Computed values

With DFT-r2SCAN, we obtain for Ga3CuBa [Cmcm] an electrons per atom (filled shells, Ba 5p) of 5.9, a band centre from the Fermi level (filled shells, Ba 5p) of -13.24 eV, an electrons per atom (filled shells, Cu 3d) of 9.7, a band centre from the Fermi level (filled shells, Cu 3d) of -3.03 eV, an electrons per atom (filled shells, Ga 4s) of 1.3 and a band centre from the Fermi level (filled shells, Ga 4s) of -5.89 eV.
Calculations on MnLiNaSe2 [P3m1] with DFT-r2SCAN yield an electrons per atom (filled shells, Mn 3d) of 5.4, a band centre from the valence band top (filled shells, Mn 3d) of -2.50 eV, an electrons per atom (filled shells, Se 4p) of 5.2 and a band centre from the valence band top (filled shells, Se 4p) of -1.91 eV.
With r2SCAN+U, we obtain for Np2AcCs2O7 [P2_1] an electrons per atom (filled shells, Cs 5p) of 5.9, a band centre from the valence band top (filled shells, Cs 5p) of -8.58 eV, an electrons per atom (filled shells, Ac 6d) of 1.0, a band centre from the valence band top (filled shells, Ac 6d) of -3.77 eV, an electrons per atom (filled shells, Ac 5f) of 0.4 and a band centre from the valence band top (filled shells, Ac 5f) of -3.18 eV.
Calculations on V2SbO6 [P4_2nm] with r2SCAN+U yield an electrons per atom (filled shells, O 2p) of 5.0 and a band centre from the valence band top (filled shells, O 2p) of -4.52 eV.
Calculations on Al3Pd2Ce [P6/mmm] with DFT-r2SCAN yield an electrons per atom (filled shells, Ce 5d) of 2.3, a band centre from the Fermi level (filled shells, Ce 5d) of -2.19 eV, an electrons per atom (filled shells, Ce 4f) of 1.1, a band centre from the Fermi level (filled shells, Ce 4f) of -0.35 eV, an electrons per atom (filled shells, Pd 4d) of 9.3 and a band centre from the Fermi level (filled shells, Pd 4d) of -3.64 eV.
With DFT-r2SCAN, we obtain for VLa2N3 [C2/c] an electrons per atom (filled shells, N 2p) of 4.0 and a band centre from the Fermi level (filled shells, N 2p) of -3.89 eV.
With DFT-r2SCAN, we obtain for PtNi4Ti [F-43m] an electrons per atom (filled shells, Ti 3d) of 2.9, a band centre from the Fermi level (filled shells, Ti 3d) of -2.35 eV, an electrons per atom (filled shells, Ni 3d) of 8.8, a band centre from the Fermi level (filled shells, Ni 3d) of -2.06 eV, an electrons per atom (filled shells, Pt 5d) of 9.0 and a band centre from the Fermi level (filled shells, Pt 5d) of -3.58 eV.
Calculations on TiLa8 [I4/mmm] with DFT-r2SCAN yield an electrons per atom (filled shells, La 5d) of 2.3, a band centre from the Fermi level (filled shells, La 5d) of -1.02 eV, an electrons per atom (filled shells, La 4f) of 0.1, a band centre from the Fermi level (filled shells, La 4f) of -0.65 eV, an electrons per atom (filled shells, Ti 3d) of 2.6 and a band centre from the Fermi level (filled shells, Ti 3d) of -0.87 eV.
With DFT-r2SCAN, we obtain for Bi2Pd8S [Immm] an electrons per atom (filled shells, Pd 4d) of 9.3, a band centre from the Fermi level (filled shells, Pd 4d) of -2.78 eV, an electrons per atom (filled shells, Bi 6s) of 1.7, a band centre from the Fermi level (filled shells, Bi 6s) of -11.33 eV, an electrons per atom (filled shells, Bi 6p) of 3.1 and a band centre from the Fermi level (filled shells, Bi 6p) of -4.18 eV.
With DFT-r2SCAN, we obtain for LiBi3O4Br2 [Amm2] an electrons per atom (filled shells, Br 4p) of 5.5 and a band centre from the valence band top (filled shells, Br 4p) of -1.33 eV.
With DFT-r2SCAN, we obtain for In5CdLa2 [I4/mmm] an electrons per atom (filled shells, In 5s) of 1.2, a band centre from the Fermi level (filled shells, In 5s) of -5.15 eV, an electrons per atom (filled shells, In 5p) of 1.9 and a band centre from the Fermi level (filled shells, In 5p) of -2.37 eV.
With DFT-r2SCAN, we obtain for hexagonal LiKSO4 an electrons per atom (filled shells, K 3p) of 6.0, a band centre from the valence band top (filled shells, K 3p) of -11.08 eV, an electrons per atom (filled shells, S 3p) of 1.2, a band centre from the valence band top (filled shells, S 3p) of -5.92 eV, an electrons per atom (filled shells, O 2p) of 5.0 and a band centre from the valence band top (filled shells, O 2p) of -2.57 eV.